{"formula": "bare TiN(100) surface", "case": "reaction C4H10N* + H2 → BuNH2 + H* at a full inhibitor layer of butylamine (bound by BuNH2 → C4H10N* + ½ H2; 5.6 per nm²), supercell area of 1.78 nm²", "xc": "r²SCAN+rVV10", "remark": "this method missed its lab check on layers' densities and losses", "E_TS − E_IS, with the adsorbed state as initial state (IS) [eV]": 0.28, "apparent activation energy relative to the separated reactants [eV]": 0.18, "reaction energy with the products still adsorbed, referenced to the separated reactants [eV]": -0.38, "overall energy change of reaction from isolated reactants to isolated products [eV]": 1.57, "reaction energy between isolated reactants and isolated products, surface annealed [eV]": 1.19, "byproduct desorption energy, E_des [eV]": 1.95}